{"compound": "FeOF", "space_group": "P42/m", "method": "r2SCAN+U, quasi-harmonic to first order", "coefficient of linear thermal expansion (CLTE) in the c direction at room temperature from r2SCAN with a Hubbard U correction [10⁻⁶/K]": 8.8}